## tetragonal LiAgIn2Te4 (I-4)
r²SCAN results
enthalpy of formation: -0.58 eV per atom

## monoclinic HfNbONS2 (P21)
r²SCAN+rVV10 results
enthalpy of formation: -1.96 eV per atom

## orthorhombic Sr5As4 (Cmce)
r²SCAN+rVV10 results
enthalpy of formation: -1.36 eV per atom

## LaCoGe (P4/nmm)
r²SCAN results
enthalpy of formation: -0.60 eV per atom

## Na2MnGeF6 (R3)
r²SCAN+U results
enthalpy of formation: -2.67 eV per atom

## rhombohedral Sn2Sb (R-3m)
r²SCAN results
enthalpy of formation: 0.02 eV per atom

## orthorhombic Y3Ni2B6 (Immm)
r²SCAN results
enthalpy of formation: -0.55 eV per atom

## tetragonal Li2Pd2H3 (P4/mmm)
GGA-PBEsol results
enthalpy of formation: -0.41 eV per atom